| Formula | Symmetry | System | Method | Result |
|---|---|---|---|---|
| rhombohedral Nb4W3 | R-3m | (0001) facet, 13.0 Å film | DFT (PBEsol) | N(E) within ~0.2 eV of EF 0.790 states/eV per atom |
| tetragonal Y2Ni4AuAs3 | P-4m2 | neutral point defect V_Y, 30-atom cell | DFT (PBEsol) | N(E) within ~0.4 eV of EF 0.638 states/eV per atom |
| V3Cr | C2/m | - | vdW-DF2 | volume 13.5 Å³/atom |
| Ni6ZnAl8 | R-3 | neutral O interstitial, 60-atom cell | r2SCAN meta-GGA | max. displacement of host atoms 0.265 Å |